First-principles data

Within HSE, Si on the Hf site neighboring Sr on the Hf site in ferroelectric orthorhombic HfO2 (remark: the host may rearrange around Si_Hf–Sr_Hf(0); the host may rearrange around Sr_Hf(+2)) is found to have an Eb (Fermi level at the host's own trapped hole's level, energy released on pairing) of 0.41 eV.